Computed values

second transition state in the aqueous cleavage of the Si-O bond of Si(OH)3-OPO(OH)2 (a cluster model of phosphosilicate glass) by OH⁻ with N(CH3)4⁺, 3 further explicit waters, etchant at 1 mol/L, its parts already together, associative path; at this point: Si-O breaks
functional: ωB97M-V/SMD//B3LYP-D4
bond order (Wiberg) of the Si–O linkage to the departing fragment: 0.25
central Si atomic charge (IAO): 1.88 e
IAO charge on the leaving O: -1.05 e

first transition state in the aqueous cleavage of the Si-O bond of Si(C6H5)(OH)2-OSiH3 (a cluster model of a low-k film or a silane's monolayer) by H3PO4, 3 further explicit waters, etchant at 1 mol/L, associative path; at this point: Si-O forms
functional: ωB97M-V/SMD//B3LYP-D4
bond order (Wiberg) of the Si–O linkage to the departing fragment: 0.66
central Si atomic charge (IAO): 1.80 e
IAO charge on the leaving O: -1.02 e
Wiberg index of the developing Si···O bond: 0.18

the intermediate in the aqueous cleavage of the Si-O bond of Si(OH)2-O in the ring Si(OH)2O(SiH2O) (a cluster model of strained SiO2) by H2F3⁻, 3 further explicit waters, etchant at 1 mol/L, associative path; at this point: adduct
functional: ωB97M-V/SMD//B3LYP-D4
bond order (Wiberg) of the Si–O linkage to the departing fragment: 0.46
central Si atomic charge (IAO): 1.91 e
IAO charge on the leaving O: -1.02 e
Wiberg bond order (WBO) of the new silicon–fluorine bond: 0.52

the third intermediate in the aqueous cleavage of the Si-O bond of SiF3-OAl(OH)2(H2O) (a cluster model of a silicate of Al) by OH⁻, 3 further explicit waters, etchant at 1 mol/L, associative path; at this point: adduct
functional: ωB97M-V/SMD//B3LYP-D4
bond order (Wiberg) of the Si–O linkage to the departing fragment: 0.58
central Si atomic charge (IAO): 2.02 e
IAO charge on the leaving O: -0.88 e

second transition state in the aqueous cleavage of the Si-O bond of Si(OSi(OH)3)2F-OSi(OH)3 (a cluster model of SiO2) by OH⁻, 3 further explicit waters, etchant at 1 mol/L, associative path; at this point: H transfer
functional: ωB97M-V/SMD//B3LYP-D4
bond order (Wiberg) of the Si–O linkage to the departing fragment: 0.57
central Si atomic charge (IAO): 1.93 e
IAO charge on the leaving O: -1.01 e

third intermediate in the aqueous cleavage of the Si-O bond of SiF3-OAl(OH)2(H2O) (a cluster model of a silicate of Al) by H3PO4, 3 further explicit waters, etchant at 1 mol/L, associative path; at this point: adduct
functional: ωB97M-V/SMD//B3LYP-D4
bond order (Wiberg) of the Si–O linkage to the departing fragment: 0.45
central Si atomic charge (IAO): 1.95 e
IAO charge on the leaving O: -0.84 e

the first intermediate in the aqueous cleavage of the Si-O bond of SiF3-OAl(OH)2(H2O) (a cluster model of a silicate of Al) by F⁻, 3 further explicit waters, etchant at 1 mol/L, associative path; at this point: adduct
functional: ωB97M-V/SMD//B3LYP-D4
bond order (Wiberg) of the Si–O linkage to the departing fragment: 0.78
central Si atomic charge (IAO): 2.03 e
IAO charge on the leaving O: -1.08 e

second intermediate of Si-O bond breaking in the aqueous etching of SiO₂ by H₃PO₄ (modeled with the Si(OH)₃-OSiH₃ cluster), 2 further explicit waters, etchant at 1 mol/L, associative path; at this point: adduct
functional: ωB97M-V/SMD//B3LYP-D4
remark: a structure keeps a stray imaginary mode
bond order (Wiberg) of the Si–O linkage to the departing fragment: 0.35
central Si atomic charge (IAO): 1.89 e
IAO charge on the leaving O: -0.84 e

the first transition state in the aqueous cleavage of the Si-O bond of SiF3-OH by H3PO4 with H3O⁺, 3 further explicit waters, etchant at 1 mol/L, its parts already together, associative path; at this point: Si-O forms
functional: ωB97M-V/SMD//B3LYP-D4
bond order (Wiberg) of the Si–O linkage to the departing fragment: 0.80
central Si atomic charge (IAO): 2.06 e
IAO charge on the leaving O: -0.90 e
Wiberg index of the developing Si···O bond: 0.24

second transition state in the aqueous cleavage of the Si-O bond of Si(C(CH3)3)(OH)2-OSiH3 (a cluster model of a low-k film or a silane's monolayer) by HF with H3O⁺, 3 further explicit waters, etchant at 1 mol/L, its parts already together, associative path; at this point: H transfer
functional: ωB97M-V/SMD//B3LYP-D4
bond order (Wiberg) of the Si–O linkage to the departing fragment: 0.47
central Si atomic charge (IAO): 1.81 e
IAO charge on the leaving O: -0.93 e

the first transition state in the aqueous cleavage of the Si-O bond of Si(OH)F2-OH by HO2⁻ (keeping its O-O bond), 3 further explicit waters, etchant at 1 mol/L, associative path; at this point: Si-O forms
functional: ωB97M-V/SMD//B3LYP-D4
bond order (Wiberg) of the Si–O linkage to the departing fragment: 0.81
central Si atomic charge (IAO): 2.02 e
IAO charge on the leaving O: -0.94 e
Wiberg index of the developing Si···O bond: 0.10

the second transition state in the aqueous cleavage of the Si-O bond of Si(OH)F2-OSiH3 (a cluster model of SiO2) by OH⁻, no further explicit waters, etchant at 1 mol/L, associative path; at this point: Si-O breaks
functional: ωB97M-V/SMD//B3LYP-D4
bond order (Wiberg) of the Si–O linkage to the departing fragment: 0.12
central Si atomic charge (IAO): 2.04 e
IAO charge on the leaving O: -1.13 e

the first intermediate in the aqueous cleavage of the Si-O bond of Si(OH)F2-OSiH3 (a cluster model of SiO2) by OH⁻, 6 further explicit waters, etchant at 1 mol/L, associative path; at this point: adduct
functional: ωB97M-V/SMD//B3LYP-D4
bond order (Wiberg) of the Si–O linkage to the departing fragment: 0.67
central Si atomic charge (IAO): 1.93 e
IAO charge on the leaving O: -1.03 e

first intermediate in the aqueous cleavage of the Si-O bond of Si(OH)3-OSn(OH)3 (a cluster model of a silicate of Sn) by HF, 3 further explicit waters, etchant at 1 mol/L, associative path; at this point: adduct
functional: ωB97M-V/SMD//B3LYP-D4
bond order (Wiberg) of the Si–O linkage to the departing fragment: 0.73
central Si atomic charge (IAO): 1.89 e
IAO charge on the leaving O: -1.05 e
Wiberg bond order (WBO) of the new silicon–fluorine bond: 0.44

second transition state in the aqueous cleavage of the Si-O bond of Si(OH)3-OTi(OH)3 (a cluster model of a silicate of Ti) by acid hydrolysis with H3O⁺, 3 further explicit waters, etchant at 1 mol/L, associative path; at this point: Si-O breaks
functional: ωB97M-V/SMD//B3LYP-D4
bond order (Wiberg) of the Si–O linkage to the departing fragment: 0.23
central Si atomic charge (IAO): 1.91 e
IAO charge on the leaving O: -0.64 e

second transition state in the aqueous cleavage of the Si-O bond of Si(C(CH3)3)(CH3)2-OSiH3 (a cluster model of a silylated oxide or low-k film) by OH⁻, 3 further explicit waters, etchant at 1 mol/L, associative path; at this point: Si-O breaks
functional: ωB97M-V/SMD//B3LYP-D4
bond order (Wiberg) of the Si–O linkage to the departing fragment: 0.25
central Si atomic charge (IAO): 1.47 e
IAO charge on the leaving O: -1.05 e

second transition state in the aqueous cleavage of the Si-O bond of Si(CH2CH2CF3)(CH3)2-OSiH3 (a cluster model of a silylated oxide or low-k film) by F⁻, 3 further explicit waters, etchant at 1 mol/L, associative path; at this point: Si-O breaks
functional: ωB97M-V/SMD//B3LYP-D4
bond order (Wiberg) of the Si–O linkage to the departing fragment: 0.21
central Si atomic charge (IAO): 1.58 e
IAO charge on the leaving O: -1.02 e

second transition state in the aqueous cleavage of the Si-O bond of Si(OH)2-O in the ring Si(OH)2O(SiH2O)3 (a cluster model of SiO2) by H3PO4 with H3O⁺, 3 further explicit waters, etchant at 1 mol/L, its parts already together, associative path; at this point: H transfer
functional: ωB97M-V/SMD//B3LYP-D4
bond order (Wiberg) of the Si–O linkage to the departing fragment: 0.71
central Si atomic charge (IAO): 1.88 e
IAO charge on the leaving O: -1.01 e

2nd intermediate of H₃O⁺-mediated acid hydrolysis of the Si–O bond of SiF₃–OSiH₃ (cluster model, SiO₂) in aqueous solution, 1 further explicit water, etchant at 1 mol/L, associative path; at this point: adduct
functional: ωB97M-V/SMD//B3LYP-D4
remark: a structure keeps a stray imaginary mode
bond order (Wiberg) of the Si–O linkage to the departing fragment: 0.35
central Si atomic charge (IAO): 2.07 e
IAO charge on the leaving O: -0.82 e

the first transition state in the aqueous cleavage of the Si-O bond of Si(OSi(OH)3)(OH)2-OSi(OH)3 (a cluster model of SiO2) by water (helped by H3PO4), 3 further explicit waters, etchant at 1 mol/L, associative path; at this point: Si-O forms
functional: ωB97M-V/SMD//B3LYP-D4
bond order (Wiberg) of the Si–O linkage to the departing fragment: 0.70
central Si atomic charge (IAO): 1.92 e
IAO charge on the leaving O: -1.01 e
Wiberg index of the developing Si···O bond: 0.21

first intermediate in the dissolution of SiO₂ in water, hydrolysing the Si-O bond of the cluster model SiF₃-OSi(OH)₃, 1 further explicit water, in pure water, associative path; at this point: adduct
functional: ωB97M-V/SMD//B3LYP-D4
bond order (Wiberg) of the Si–O linkage to the departing fragment: 0.69
central Si atomic charge (IAO): 2.06 e
IAO charge on the leaving O: -1.03 e

first transition state in the aqueous cleavage of the Si-O bond of Si(CF3)(OH)2-OSiH3 (a cluster model of a low-k film or a silane's monolayer) by HF2⁻, 3 further explicit waters, etchant at 1 mol/L, associative path; at this point: Si-F forms
functional: ωB97M-V/SMD//B3LYP-D4
bond order (Wiberg) of the Si–O linkage to the departing fragment: 0.69
central Si atomic charge (IAO): 1.76 e
IAO charge on the leaving O: -1.02 e
Wiberg index of the developing Si···F bond: 0.20

intermediate in the aqueous cleavage of the Si-O bond of Si(OSiH3)(CH3)2-OSiH3 (a cluster model of a low-k organosilicate) by H3PO4 with H3O⁺, 3 further explicit waters, etchant at 1 mol/L, its parts already together, associative path; at this point: adduct
functional: ωB97M-V/SMD//B3LYP-D4
bond order (Wiberg) of the Si–O linkage to the departing fragment: 0.28
central Si atomic charge (IAO): 1.65 e
IAO charge on the leaving O: -0.85 e

second transition state in the aqueous cleavage of the Si-O bond of Si(CH3)(OH)2-OSiH3 (a cluster model of a low-k organosilicate) by water, 4 further explicit waters, in pure water, associative path; at this point: Si-O breaks and H transfer
functional: ωB97M-V/SMD//B3LYP-D4
bond order (Wiberg) of the Si–O linkage to the departing fragment: 0.36
central Si atomic charge (IAO): 1.77 e
IAO charge on the leaving O: -0.94 e